* Ru(0001) (clean surface), reaction [C4H8S]H* + RuO4 → [C4H8S]ORuO2(OH)* at a full inhibitor layer of butanethiol (bound by BuSH → C4H9S* + ½ H2; 5.7 per nm²), A = 1.57 nm², P = 10 Pa: transition-state theory on rev-vdW-DF2//r²SCAN+rVV10 (remark: not checked against measurements; each molecule is taken to wait as the bound ion; the adsorbed precursor is ionized, so this holds only at about one per cell; with estimated vibrations) log10 of the rate constant of the reaction from the adsorbed state in s⁻¹ (250 °C) -1.0
* non-crystalline HfO2 with 6.7 surface OH groups per square nanometer, (cyclopentadienyl)indium adsorbed on a full inhibitor layer of (dimethylamino)trimethylsilane (bound by SiMe3(NMe2) + H* → SiC3H9* + C2H7N; 2.5 per nm²), less one molecule per cell,, surface cell area 1.19 nm²: transition-state theory on optB88-vdW//r²SCAN+rVV10 (remark: not checked against measurements; one patch of a glass that a learned potential made; with estimated vibrations) Arrhenius activation energy of molecular desorption (250 °C) 0.75 eV, log10 of the rate constant of molecular desorption in s⁻¹ (150 °C) 7.1, log10 of the rate constant of molecular desorption in s⁻¹ (250 °C) 8.9, log10 of the rate constant of molecular desorption in s⁻¹ (350 °C) 10.0
* bare amorphous Al2O3, reaction Ru(dmbd)(CO)3 → RuC9H10O3* (in which its C bonds to the surface's O; Ru(dmbd)(CO)3 = tricarbonyl(2,3-dimethylbutadiene)ruthenium), 1.11 nm² cell, gas at 10 Pa: transition-state theory on ωB97M-V//r²SCAN+rVV10 (remark: r2SCAN+rVV10 missed its lab check on sticking probabilities; one patch of a glass that a learned potential made; the product can fall back, so it assumes a further step that takes 1 s) log10 of the net rate per site in s⁻¹, ignoring competing reactions (150 °C) -0.9, log10 of the net rate per site in s⁻¹, ignoring competing reactions (250 °C) -3.8, log10 of the net rate per site in s⁻¹, ignoring competing reactions (350 °C) -5.7, log10 of the net rate per site in s⁻¹, ignoring competing reactions (450 °C) -7.1
* non-crystalline SiO2 with 4.1 surface OH groups per square nanometer, reaction O-H* + Al(iBu)3 → O-Al(iBu)2* + isobutane (Al(iBu)3 = triisobutylaluminium) at a full inhibitor layer of (dimethylamino)trimethylsilane (bound by SiMe3(NMe2) + H* → SiC3H9* + C2H7N; 2.8 per nm²), surface cell area 1.45 nm²: r²SCAN+rVV10 (remark: not checked against measurements; one patch of a glass that a learned potential made; the slab has a lower form) transition-state energy (relative to the separated reactants) 1.02 eV, activation barrier (from the adsorbed state) 1.72 eV, shift of the transition-state energy by the inhibitor (inhibited less uninhibited surface, each at its best site) 2.13 eV, reaction energy (from the separated reactants to the adsorbed products) -1.91 eV, reaction energy (from the separated reactants to the separated products) -1.49 eV